Simulation summary

B3 beryllium selenide, neutral Va_Se center, 54-atom simulation cell by DFT (PBEsol) → average outward displacement of the defect's nearest neighbors -0.167 Å, largest displacement of a host atom 0.167 Å
ordered W₀.₅Mo₀.₅Te₂ [#187], neutral Te_W center, 24-atom simulation cell by r²SCAN+rVV10 (remark: doubtful) → net μ_spin per cell 0.222 μ_B, largest atomic spin magnetic moment 0.185 μ_B
face-centered cubic palladium, neutral Va_Pd center, 27-atom simulation cell by DFT (PBEsol) (remark: doubtful) → electronic DOS in a window of about ±0.4 eV centered on the Fermi energy 1.573 states/eV per atom
Ba₂LaCu₂TlO₇ [#25], neutral Va_O center (site 4 of 4), 26-atom simulation cell by DFT (PBEsol) → average outward displacement of the defect's nearest neighbors 0.132 Å, largest displacement of a host atom 0.647 Å